Simulation summary

Compound; System; Functional; Remark; Result
saddle point for O migration into the Si-terminated (10-12) surface of TaSi2; O coverage 9.8 nm⁻² (10 per cell), least strongly bound atom between its lowest-energy surface and subsurface (depth ≤ 2.15 Å) sites, others stay on the surface; rev-vdW-DF2; a whole plane shifted sideways, so it may depend on the slab's size; "frozen-host vibration frequency of the oxygen atom for the softer of its two modes transverse to the path 332 cm⁻¹; higher of the two O vibrational frequencies perpendicular to the path (host atoms fixed) 625 cm⁻¹"
added oxygen atom in amorphous W64B20N16; in one cell, at the highest saddle of the easiest endless path, with nearby atoms W 1.97, W 2.02, W 2.05, W 2.36 Å away; DFT (r2SCAN); "a learned potential made the glass; no mode is imaginary here, as the unstable one also moves the host"; "lowest of the three O vibrational frequencies with host atoms fixed 119 cm⁻¹; O vibrational frequency (host atoms fixed, middle of three modes) 516 cm⁻¹; O vibrational frequency (frozen host, highest of three modes) 687 cm⁻¹"